[PBEsol] Zr₆P₂O in C2/m, neutral missing zirconium atom (15-fold site), supercell of 27 atoms: N(E) within ~0.4 eV of E_F = 0.642 states/eV per atom